Computed values

At the HSE06 level, B$_4$Nb$_3$ [Immm] (remark: not checked against measurements) shows a ρλ along the a axis at constant λ of 8.86 ×10⁻¹⁶ Ω m², a ρ₀λ product along b (constant mean free path approximation) of 11.1 ×10⁻¹⁶ Ω m², a c-axis ρ₀λ figure of merit in the constant-mean-free-path approximation of 12.8 ×10⁻¹⁶ Ω m² and a ρλ averaged over directions at constant λ of 10.7 ×10⁻¹⁶ Ω m².